Within transition-state theory on r²SCAN+rVV10, the reaction Hf(NEtMe)4 → HfC12H32N4(H)* (in which the surface's O-H bond parts, with what it took from the surface in brackets; Hf(NEtMe)4 = tetrakis(ethylmethylamido)hafnium) at a full inhibitor layer of butylphosphonic acid (bound by BuPO3H2 + OH* → PC4H10O3* + H2O; 3.3 per nm²) on amorphous HfO2 with 6.7 OH per 100 Å² of surface (10 Pa gas pressure, 1.19 nm² cell) (remark: not checked against measurements; an unconfirmed saddle; one patch of a glass that a learned potential made; the product can fall back, so it assumes a further step that takes 1 s; with estimated vibrations) is found to have a log10 of net reaction events per site per second at 150 °C, disregarding competing reactions of -19.4, a log10 of net reaction events per site per second at 250 °C, disregarding competing reactions of -19.2 and a log10 of net reaction events per site per second at 350 °C, disregarding competing reactions of -19.0. The reaction Ru(tmm)(CO)3 → Ru(tmm)(CO)2* + CO* (Ru(tmm)(CO)3 = tricarbonyl(trimethylenemethane)ruthenium) at a full inhibitor layer of aniline (bound by aniline → C6H6N* + ½ H2; 3.5 per nm²) on W(110), with half a layer of O in threefold hollows (2×1) (1.70 nm² cell, gas at 10 Pa) was studied in transition-state theory on rev-vdW-DF2//r²SCAN+rVV10 (remark: not checked against measurements; from a constrained structure, not a true saddle; the final products' energy is unknown; with estimated vibrations), where its log10 of net reaction events per site per second at 150 °C, disregarding competing reactions equals -46.7, its log10 of net reaction events per site per second at 250 °C, disregarding competing reactions equals -38.3 and its log10 of net reaction events per site per second at 350 °C, disregarding competing reactions equals -32.5.